Calculated properties

Formula, Space group, System, Method, Remark, Result, measured
Cd2MgSe4Zn, Pmmm, external pressure of 3 GPa, PET-OMat-S (machine-learned potential), -, average volume per atom 21.2 Å³/atom, -
AlO6Sc2Y, Cm, -, MACE-MPA-0 (machine-learned potential), -, Voigt–Reuss–Hill shear modulus 48.22 GPa; modulus of elasticity (Hill average) 119.7 GPa; polycrystalline Poisson's ratio ν (Hill average) 0.241; vL (polycrystal) 6.054 km s⁻¹; polycrystalline shear wave velocity 3.537 km s⁻¹; Debye temperature (elastic) 496.6 K, -
O6PbSr2Zr, P4/mmm, -, DFT-PBEsol, -, computed band gap Eg 0.80 eV, -
GeNbSi3Ti3, Pm, +1% strain applied along the [100] axis, DFT-PBEsol, -, "average DOS within approximately ±0.2 eV of the Fermi level 0.591 states/eV per atom; strain energy Es 0.609 meV atom⁻¹; uniaxial stress (+ tensile, − compressive) 1.230 GPa", -
CGe3Si3Sn, Cm, -, GFN1-xTB (tight binding), -, average volume per atom 20.1 Å³/atom, -
ZnSnO2, P4mm, -, PBE+D3(BJ), -, average volume per atom 16.7 Å³/atom, -
Co4GeSi3, P21, at 2.5 GPa, SevenNet-0 (machine-learned potential), -, average volume per atom 11.1 Å³/atom, -
LiAsO2, P4mm, -, GW (G0W0@PBE), -, computed band gap Eg 2.23 eV, -
SnS, P-6m2, -, DFT (r2SCAN), without LO-TO splitting, maximum zone-center phonon frequency (no LO-TO splitting) 110 cm⁻¹, -
GaInO6Y2, P-6m2, +2% strain applied along the [1-100] axis, DFT (r2SCAN), -, conduction-band effective mass 0.40 m0, -
B1 CSi, -, -, DFT (r2SCAN), -, average DOS within approximately ±0.2 eV of the Fermi level 0.100 states/eV per atom; energy relative to the P3m1 phase 834.5 meV atom⁻¹, -
rock salt ClNa, Fm-3m, -1.5% strain applied along the [111] axis, DFT-PBEsol, -, unit cell dimension a 5.584 Å; calculated density 2.230 g/cm^3; mean nearest-neighbour (NN) spacing 2.792 Å; shortest bond length from Cl to its first coordination sphere 2.792 Å; maximum distance from Cl to its first-shell neighbors 2.792 Å; mean transverse strain ε_trans 0.460 %, "unstrained ClNa (Fm-3m): a = 5.641 Å (single crystal, equals 2d spacing of (200)), density 2.165 g/cm³ (printed as relative density)"
Cd3SeTe2, Imm2, +1.5% biaxial strain in the (001) plane, DFT-PBEsol, -, maximum distance from Se to its first-shell neighbors 2.682 Å; strain perpendicular to the (001) plane -2.137 %, -
ordered Ga0.875Al0.125P, P3m1, "-3% (0001) biaxial strain, out-of-plane dimension fixed", revPBE, -, hole eff. mass (directional harmonic avg.) 0.286 m0; strain energy Es 25.32 meV atom⁻¹; average in-plane stress (σxx + σyy)/2 (tensile > 0) -6.639 GPa, -
NiO6Ti2Zn, R3, "-3% uniaxial deformation along [1-100], cell otherwise fixed", rigid-ion Morse (force field), -, "strain energy Es 10.38 meV atom⁻¹; uniaxial stress (+ tensile, − compressive) -11.03 GPa", -
NaLiHg, P-6m2, on the lattice of NaAuHg, RPBE, -, lowest q = 0 optical phonon frequency ν_opt (minus sign if imaginary) -52.08 cm⁻¹, -